Calculated properties

SrZn2Y (Fm-3m, #225); PET-OMat-S (machine-learned potential); shear modulus (Hill average): 24.98 GPa; Young's modulus (Hill average): 62.61 GPa; elastic constant C11: 71.10 GPa; elastic constant C12: 27.92 GPa; elastic constant C44: 27.53 GPa; Poisson's ratio (Hill average): 0.253
Ge4SSe2Te (P4/mmm, #123); PBEsol; shear modulus (Hill average): 34.14 GPa; Young's modulus (Hill average): 86.89 GPa; elastic constant C11: 117.4 GPa; elastic constant C12: 63.97 GPa; elastic constant C13: 6.60 GPa; elastic constant C33: 183.6 GPa
RbCdAsBr3Cl3 (P1, #1); r2SCAN; shear modulus (Hill average): 5.68 GPa; Young's modulus (Hill average): 15.13 GPa; Poisson's ratio (Hill average): 0.331; longitudinal speed of sound in a polycrystal: 2.572 km/s; transverse speed of sound in a polycrystal: 1.293 km/s
ScIn2GaO6 (P-6m2); PET-OMat-S (machine-learned potential); shear modulus (Hill average): 64.71 GPa; Young's modulus (Hill average): 170.8 GPa; elastic constant C11: 246.4 GPa; elastic constant C12: 141.8 GPa; elastic constant C13: 101.3 GPa; elastic constant C33: 240.8 GPa
Cu2TlAlSe4 (I-42m); PET-OMat-S (machine-learned potential); shear modulus (Hill average): 21.77 GPa; Young's modulus (Hill average): 57.54 GPa; elastic constant C11: 70.80 GPa; elastic constant C12: 44.49 GPa; elastic constant C13: 46.05 GPa; elastic constant C33: 69.88 GPa
Mo2Co5Pt (Amm2, #38); SevenNet-0 (machine-learned potential); shear modulus (Hill average): 64.61 GPa; Young's modulus (Hill average): 179.1 GPa; highest zone-centre vibration of the computed cell: 249.5 cm⁻¹; energy of mixing from MoCo3 and MoPt3 in the P63/mmc structure: 1.322 meV/atom; Poisson's ratio (Hill average): 0.386; longitudinal speed of sound in a polycrystal: 5.507 km/s
AsSeBr (R3m, #160); PET-OMat-S+D3(BJ) (machine-learned potential); shear modulus (Hill average): 7.09 GPa; Young's modulus (Hill average): 18.77 GPa; elastic constant C11: 62.78 GPa; elastic constant C12: 18.07 GPa; elastic constant C13: 6.72 GPa; elastic constant C33: 14.47 GPa
TiCu2Ga (P63/mmc); SevenNet-l3i5 (machine-learned potential); shear modulus (Hill average): 31.77 GPa; Young's modulus (Hill average): 88.04 GPa; elastic constant C11: 183.6 GPa; elastic constant C12: 136.9 GPa; elastic constant C13: 82.90 GPa; elastic constant C33: 188.2 GPa
ZrInZn2 (I-4m2, #119); MACE-MPA-0 (machine-learned potential); shear modulus (Hill average): 20.36 GPa; Young's modulus (Hill average): 56.22 GPa; elastic constant C11: 104.7 GPa; elastic constant C12: 101.2 GPa; elastic constant C13: 50.35 GPa; elastic constant C33: 104.7 GPa
WZrSiGe (Pmm2, #25); PET-OMAD-S (machine-learned potential); shear modulus (Hill average): 42.06 GPa; Young's modulus (Hill average): 115.9 GPa; Poisson's ratio (Hill average): 0.378; longitudinal speed of sound in a polycrystal: 4.789 km/s; transverse speed of sound in a polycrystal: 2.122 km/s; elastic Debye temperature: 278.9 K
K4Rb2Au4BrCl (I-4m2, #119); PET-OMat-S (machine-learned potential); shear modulus (Hill average): 7.21 GPa; Young's modulus (Hill average): 18.50 GPa; highest zone-centre vibration of the computed cell: 132.5 cm⁻¹; energy of mixing from Rb6Au4BrCl and K6Au4BrCl in the I4/mmm structure: 1.641 meV/atom; Poisson's ratio (Hill average): 0.283; longitudinal speed of sound in a polycrystal: 2.164 km/s
ordered W1.5Mo1.5Al (Pmm2, #25); MACE-MPA-0 (machine-learned potential); shear modulus (Hill average): 122.2 GPa; Young's modulus (Hill average): 320.9 GPa; Poisson's ratio (Hill average): 0.314; longitudinal speed of sound in a polycrystal: 6.108 km/s; transverse speed of sound in a polycrystal: 3.184 km/s; elastic Debye temperature: 426.4 K
Na2YAgBr6 (R3, #146); HSE06; shear modulus (Hill average): 4.90 GPa; Young's modulus (Hill average): 12.93 GPa; elastic constant C11: 24.02 GPa; elastic constant C12: 11.20 GPa; elastic constant C13: 6.21 GPa; elastic constant C33: 15.59 GPa
TiSSe (Pnma, #62); PET-OMAD-S (machine-learned potential); shear modulus (Hill average): 17.38 GPa; Young's modulus (Hill average): 43.92 GPa; Poisson's ratio (Hill average): 0.264; longitudinal speed of sound in a polycrystal: 3.513 km/s; transverse speed of sound in a polycrystal: 1.990 km/s; elastic Debye temperature: 242.5 K
CaTiIrIn (F-43m); PET-OMat-S (machine-learned potential); shear modulus (Hill average): 24.91 GPa; Young's modulus (Hill average): 69.50 GPa; elastic constant C11: 141.2 GPa; elastic constant C12: 94.53 GPa; elastic constant C44: 26.01 GPa; Poisson's ratio (Hill average): 0.395
LiRh2Mg (Fm-3m, #225); PET-OMat-S (machine-learned potential); shear modulus (Hill average): 26.63 GPa; Young's modulus (Hill average): 73.56 GPa; elastic constant C11: 119.8 GPa; elastic constant C12: 94.83 GPa; elastic constant C44: 44.02 GPa; Poisson's ratio (Hill average): 0.381
MoPd3 (P63/mmc); PET-OMAD-S (machine-learned potential); shear modulus (Hill average): 85.76 GPa; Young's modulus (Hill average): 228.2 GPa; elastic constant C11: 356.8 GPa; elastic constant C12: 178.8 GPa; elastic constant C13: 138.8 GPa; elastic constant C33: 389.2 GPa
Y2Cu2Te3S (Cm, #8); PBEsol; shear modulus (Hill average): 30.92 GPa; Young's modulus (Hill average): 79.72 GPa; highest zone-centre vibration of the computed cell: 303.4 cm⁻¹; energy of mixing from YCuS2 and YCuTe2 in the P3m1 structure: 39.03 meV/atom; Poisson's ratio (Hill average): 0.289; longitudinal speed of sound in a polycrystal: 4.142 km/s
Ag2MgGeTe4 (I-4); LDA; shear modulus (Hill average): 12.92 GPa; Young's modulus (Hill average): 35.82 GPa; elastic constant C11: 62.01 GPa; elastic constant C12: 48.08 GPa; elastic constant C13: 46.84 GPa; elastic constant C33: 63.09 GPa
W2Cu (P-3m1, #164); EAM (force field); shear modulus (Hill average): 96.65 GPa; Young's modulus (Hill average): 252.8 GPa; elastic constant C11: 349.4 GPa; elastic constant C12: 147.9 GPa; elastic constant C13: 144.9 GPa; elastic constant C33: 399.8 GPa
LuInN2 (I4_1/amd, #141); r2SCAN; shear modulus (Hill average): 113.9 GPa; Young's modulus (Hill average): 282.8 GPa; elastic constant C11: 306.9 GPa; elastic constant C12: 98.11 GPa; elastic constant C13: 128.9 GPa
BaMgTl2Cl6 (R-3, #148); PBEsol; shear modulus (Hill average): 7.42 GPa; Young's modulus (Hill average): 20.01 GPa; elastic constant C11: 40.04 GPa; elastic constant C12: 23.65 GPa; elastic constant C13: 15.65 GPa
InGa2B2P5 (R3m, #160); PBEsol; shear modulus (Hill average): 53.07 GPa; Young's modulus (Hill average): 134.1 GPa; elastic constant C11: 150.0 GPa; elastic constant C12: 56.82 GPa; elastic constant C13: 52.63 GPa; elastic constant C33: 240.4 GPa
Nb4V2Mo3 (P-3m1); MACE-MPA-0 (machine-learned potential); shear modulus (Hill average): 50.21 GPa; Young's modulus (Hill average): 139.8 GPa; elastic constant C11: 282.6 GPa; elastic constant C12: 171.3 GPa; elastic constant C13: 195.1 GPa; elastic constant C33: 259.4 GPa
CsPN2 (Fd-3m, #227); PBEsol; shear modulus (Hill average): 127.7 GPa; Young's modulus (Hill average): 307.8 GPa; elastic constant C11: 281.3 GPa; elastic constant C12: 120.3 GPa; elastic constant C44: 173.9 GPa
HfSi (Fm-3m, #225); PET-OMAD-S (machine-learned potential); shear modulus (Hill average): 48.27 GPa; Young's modulus (Hill average): 127.8 GPa; energy relative to the Pnma structure: 279.4 meV/atom; Poisson's ratio (Hill average): 0.324; longitudinal speed of sound in a polycrystal: 4.477 km/s; transverse speed of sound in a polycrystal: 2.284 km/s
MgMoAu2 (P4/mmm, #123); PET-OMAD-S (machine-learned potential); shear modulus (Hill average): 57.64 GPa; Young's modulus (Hill average): 153.6 GPa; elastic constant C11: 207.4 GPa; elastic constant C12: 114.6 GPa; elastic constant C13: 133.8 GPa; elastic constant C33: 192.7 GPa
Ta2NiSi2 (Immm); SevenNet-0 (machine-learned potential); shear modulus (Hill average): 62.17 GPa; Young's modulus (Hill average): 169.8 GPa; Poisson's ratio (Hill average): 0.366; longitudinal speed of sound in a polycrystal: 5.145 km/s; transverse speed of sound in a polycrystal: 2.368 km/s; elastic Debye temperature: 327.4 K
Ag4Sn (I4/m, #87); MACE-MPA-0 (machine-learned potential); shear modulus (Hill average): 18.14 GPa; Young's modulus (Hill average): 50.03 GPa; elastic constant C11: 88.12 GPa; elastic constant C12: 55.54 GPa; elastic constant C13: 62.27 GPa; elastic constant C33: 82.75 GPa
In2AlP2N (Cm); PBEsol; shear modulus (Hill average): 41.47 GPa; Young's modulus (Hill average): 107.9 GPa; Poisson's ratio (Hill average): 0.301; Vickers hardness (empirical estimate): 6.261 GPa; longitudinal speed of sound in a polycrystal: 5.598 km/s; transverse speed of sound in a polycrystal: 2.987 km/s
ZrMnAu4 (C2/m); SevenNet-l3i5 (machine-learned potential); shear modulus (Hill average): 22.42 GPa; Young's modulus (Hill average): 63.42 GPa; Poisson's ratio (Hill average): 0.414; longitudinal speed of sound in a polycrystal: 3.307 km/s; transverse speed of sound in a polycrystal: 1.264 km/s; elastic Debye temperature: 161.6 K
TiRu4Al3 (P4/mmm, #123); PET-OMat-S (machine-learned potential); shear modulus (Hill average): 94.81 GPa; Young's modulus (Hill average): 245.6 GPa; elastic constant C11: 327.6 GPa; elastic constant C12: 123.7 GPa; elastic constant C13: 144.4 GPa; elastic constant C33: 316.4 GPa